Sc5Au4In (space group P4/mmm); PET-MAD-S 1.6 (machine-learned potential); energy of formation -0.78 eV per atom
cesium nickel chloride Cs2NiCl5 (space group No. 107); SevenNet-l3i5+D3(BJ) (machine-learned potential); energy of formation -1.29 eV per atom
cadmium tin sulfide CdSnS2 (space group No. 186); GGA-PBEsol; energy of formation -0.45 eV per atom
hafnium chromium silicide Hf2CrSi2 (space group No. 127); SOGGA (remark: doubtful: it includes the strain energy of another functional's geometry); energy of formation -0.74 eV per atom
TaSi7C8 (space group No. 160); GGA-PBEsol; energy of formation -0.16 eV per atom
KBH4 (space group P42/nmc); HSE06; energy of formation -0.42 eV per atom [experiment: KBH4 (Fm-3m): formation enthalpy = -226.9 kJ/mol, or -0.39194 eV/atom (single crystal, 298.15 K)]
barium gold germanide BaAu3Ge (space group No. 129); GGA-PBEsol; energy of formation -0.53 eV per atom
Cs4Rb4ZnHgBi4 (space group No. 12); LDA (remark: doubtful: it includes the strain energy of another functional's geometry); energy of formation -0.40 eV per atom
Ge2TeSe2S4 (space group No. 12); rev-vdW-DF2; energy of formation -0.14 eV per atom
Ga4Bi3SbS8 (space group No. 166); PET-OMat-S (machine-learned potential); energy of formation -0.30 eV per atom
Au3Sn2Bi intermetallic (space group No. 11); HSE06 (remark: doubtful: it includes the strain energy of another functional's geometry); energy of formation -0.03 eV per atom
BeCd3TeSe3 (space group No. 160); GGA-PBEsol; energy of formation -0.51 eV per atom